compound	symmetry	system	functional	result
Cd4SSe2Te	Pm	ε_[010] = +1.5%, uniaxial	PET-MAD-S 1.6 (machine-learned potential)	cell volume per atom 30 Å3/atom
HfZrGe2O8	Pmmm	under biaxial strain of -1% in the (001) plane	DFT-PBE	longest center-to-vertex distance in the Hf coordination polyhedron 2.065 Å; out-of-plane strain normal to (001) 0.355 %
PdAu3	I4/mmm	-0.75% uniaxial strain along [001]	DFT (r2SCAN)	DOS within ~0.2 eV of E_F 0.295 states/eV per atom; mean magnitude of the group velocity on the Fermi surface 9.852 10⁵ m/s; ΔE vs. the undeformed cell 0.078 meV atom⁻¹; uniaxial stress (+ tensile, − compressive) -0.257 GPa
ordered CdS0.5Te0.5	P3m1	-	hybrid DFT (HSE06)	calculated energy band gap 1.0 eV